First-principles data

Formula; System; Theory; Remark; Result
reduced-density amorphous InGaZnO₄ (ρ = 5.24 g cm⁻³); O atom (bonded to 1 In and 2 Ga at 1.87 to 2.09 Å), non-defective cell, melt-quench realization 3; r²SCAN with semicore states; "such values missed their lab check; a learned potential made the glass"; NQCC C_Q for ¹⁷O 4.75 MHz
non-crystalline In₂O₃; In atom (bonded to 5 O at 2.07 to 2.19 Å), non-defective cell, melt-quench realization 2; LAK on r²SCAN geometries; "such values missed their lab check, which had only other elements; a learned potential made the glass"; C_Q (e²qQ/h) of ¹¹⁵In 174 MHz
second saddle point along the reaction coordinate for Si–N cleavage by HF₂⁻ in water (SiCN modeled as a Si(OH)₃-NHCH₃ cluster); "3 further explicit waters, etchant at 1 mol/L, associative path; at this point: Si-N breaks"; ωB97M-V/SMD//B3LYP-D4; -; "Wiberg index of the scissile Si–N bond to the leaving group 0.16; central Si atomic charge (IAO) 1.95 e; IAO-derived partial atomic charge on the N being displaced -0.66 e"
SiOCH, modeled as methylated amorphous SiO₂ with 2.8 Si-CH₃ and 1.4 OH per nm²; inhibitor layer of hexamethyldisilazane (bound by SiMe3(NHSiMe3) + H* → SiC3H9* + SiC3H11N), simulation cell cross-section 1.45 nm²; rev-vdW-DF2//r²SCAN+rVV10; "r2SCAN+rVV10 missed its lab check on layers' densities and losses; another form might fill its gaps; one patch of a glass that a learned potential made; the slab may have a lower form"; coverage at saturation, defined by site exhaustion or by further molecules gaining over 0.5 eV less than the first 0.7 molecules per nm²